* Hf3Pt2Si3 in Cmcm: r2SCAN ε_2^inter(3 eV) 15, ε_2^inter(5 eV) 10